Computed values

HSE06@PBE predicts that rhombohedral F₄KY (R3̄m, No. 166) (+1.5% shear strain between [0001] and [1-100]) has a theoretical band gap of 9.23 eV. DFT (PBE) gives wurtzite GaP (P63mc) a lowest optical phonon at the zone centre (negative if imaginary) of 77.23 cm⁻¹.